Simulation summary

[DFT (PBE)] KCrP2O7 in C2, on the lattice of KCrAs2O7: net magnetic moment μ = 0.3 μ_B/atom
[DFT (PBEsol)] La2NiAlO6 in R-3: net magnetic moment μ = 0.1 μ_B/atom
[r2SCAN meta-GGA] rock-salt NiO, +1.6% biaxial (110) strain at constant perpendicular cell length (remark: not the ground state): net magnetic moment μ = 1.0 μ_B/atom
[r2SCAN meta-GGA] LiPbCrF6 in P-31c: net magnetic moment μ = 0.3 μ_B/atom